MnAl (space group Pm-3m)
functional: PBEsol
D(E) averaged from about 0.2 eV below to about 0.2 eV above EF: 1.053 states/eV per atom
avg. Fermi velocity vF: 2.647 10⁵ m/s
DOS spin polarization near EF: -83.28 %
maximum site-projected spin moment: 1.849 Bohr magnetons
experimental value: MnAl (τ, P4/mmm): ordered moment = 1.94 μB (for Mn)

PbRuO3 (space group P21/m), at 6 GPa
functional: vdW-DF2
calculated bandgap: 0.38 eV

PuIn3 (space group Pm-3m)
functional: SCAN+rVV10
remark: not the ground state
volume: 24.2 Å³ per atom

Al8N2AsP3Sb2 (space group C2), on the lattice of Ga8N2AsP3Sb2
functional: PBEsol
onset energy of strong light absorption (abs. coeff. 10/μm): 1.901 eV
reflectance R at λ = 589 nm: 39.55 %
refractive index n (λ = 589 nm): 4.213
extinction coefficient k at 589 nm: 0.838
refractive index n (λ = 193 nm): 1.370
extinction coefficient k at 193 nm: 2.480